Calculated properties

cadmium(II) selenide (CdSe) (space group P63mc, hexagonal), Be solute atom at an Cd lattice site near the I2 SF on (0001), charge 0 by HSE06 on r2SCAN geometries (VASP) (remark: not checked against measurements) → ΔE_seg (site adjacent to the fault plane, nearest position, negative = segregation favored) -0.008 eV, minimum segregation energy among sites near the fault, negative if attractive -0.014 eV
aluminium (Al) (space group Fm-3m, cubic), in shear on (111) along [-1-12], other stresses relaxed by GGA-PBEsol (remark: not checked against measurements; in r2SCAN an instability sets in before the peak) → γ_eng at τ_peak 22.7 %
chlorinated m-HfO2(-111) with 9.2 Cl/nm², ligand transfer Cl* + CH3COOH → CH3COO* + HCl, which hands CH3COO to a top Hf atom (originally bonded to 4 O and 3 Cl), 1.31 nm² cell by r2SCAN+rVV10 (remark: not checked against measurements; a far lower form of the product probably exists; includes the strain of a crowded layer) → energy of the adsorbed products relative to the separated reactants, before desorption -0.26 eV
O interstitial at the asymmetric Σ27 (1 -4 1)/(-11 -4 5) grain boundary in fcc Rh (35.4° misorientation), site ranked 104 of 146 from the most stable by a learned potential, 1.09 solute atoms per nm² by RPBE (remark: not checked against measurements) → ΔE_seg (reference: solute at its most stable site in bulk Rh, negative = favourable) -0.59 eV
amorphous In-Ga oxide (In:Ga = 1:5), Ga atom (bonded to 4 O; 2.33 Å from the defect) at interstitial H (charge +1; as a hydroxyl; nearest metals Ga at 2.3 Å, Ga at 2.6 Å, Ga at 2.6 Å, Ga at 2.7 Å and Ga at 2.9 Å) by r²SCAN (remark: not checked against measurements; a learned potential made the glass; without the cell's charged background, about 0.2 eV higher per unit of positive charge; with the core hole its sign may differ) → initial-state Ga 1s binding energy relative to the average for gallium in the defect-free film 0.41 eV, initial-state Ga 1s core-level shift (CLS) from the same atom's binding energy in the pristine structure 0.29 eV
a-SiO2 surface, OH coverage 4.1 nm⁻², etch step (*O)SiF3 + H2O(g) → *OH + SiF3(OH)(g) (H2O breaking the last Si-O back bond; once the site has reacted with 2 HF), at a site where one Si atom starts bonded to F at 1.57, F at 1.57, F at 1.57, O at 1.59 Å, 1.45 nm² cell by r2SCAN+rVV10 (remark: not checked against measurements; one patch of a glass that a learned potential made; one site of one small amorphous model; the surface is metastable, as it has a lower form) → adsorption energy of the reactant in the initial state, negative when bound -0.86 eV, ΔE_rxn (separated reactants → separated products) 0.29 eV, reaction energy from the separated reactants to the separated products, at the best site found 0.24 eV, energy of the adsorbed products relative to the separated reactants, before desorption -0.39 eV, energy of the desorbed gaseous product relative to its adsorbed state 0.68 eV
gas-phase dissociative ionization e⁻ + GaMe(NMe3) → Ga(NMe3)⁺ + CH3 + 2 e⁻ by CCSD(T)//ωB97X-D3(BJ) (remark: not checked against measurements) → Eth (thermochemical, 0 K) 7.35 eV
tetragonal BaTiO3 (space group P4mm), interstitial Mg by DD-RSH-CAM (remark: the perfect host is probably unstable at 0 K; a lower state may be missing; this method missed its lab check) → (+/2+) double donor level above the valence band 3.84 eV, (+/2+) double donor level below the conduction band 0.50 eV